DFT (PBEsol) predicts that LaLuO<sub>3</sub> (P3m1) has a heat of formation of -3.5 eV per atom. r2SCAN+D3(BJ) gives Mg<sub>5</sub>SSe<sub>4</sub> (Immm) (remark: doubtful: it includes the strain energy of another functional's geometry) a heat of formation of -1.5 eV per atom. hybrid DFT (HSE06) gives Bi<sub>2</sub>S<sub>2</sub>Se (Immm) a heat of formation of -0.3 eV per atom. DFT (PBEsol) gives Ta<sub>5</sub>MoSi<sub>8</sub> (Amm2) a heat of formation of -0.4 eV per atom. DFT-LDA predicts that Ti4Pd2Si3Ge (Amm2) has a heat of formation of -0.8 eV per atom. DFT (PBEsol) predicts that LaC8 (P6/mmm) has a heat of formation of -0.1 eV per atom. PET-MAD-S 1.6+D3(BJ) (machine-learned potential) gives RaF2 (Fm-3m) a heat of formation of -4.1 eV per atom. optPBE-vdW predicts that Ti4MoWSe2Te10 (Cm) (remark: doubtful: it includes the strain energy of another functional's geometry) has a heat of formation of -0.5 eV per atom. optB88-vdW gives YMnPdSi<sub>2</sub> (I-4m2) (remark: doubtful: it includes the strain energy of another functional's geometry) a heat of formation of -0.7 eV per atom. MS0 gives Cu<sub>2</sub>ZrSTe<sub>2</sub> (C2/m) (remark: doubtful: it includes the strain energy of another functional's geometry) a heat of formation of -0.7 eV per atom. PBEsol+D3(BJ) predicts that CaMgSe2 (Amm2) (remark: doubtful: it includes the strain energy of another functional's geometry) has a heat of formation of -1.5 eV per atom. DFT (PBEsol) predicts that Ti6MoWFe4 (I4/mmm) has a heat of formation of -0.3 eV per atom.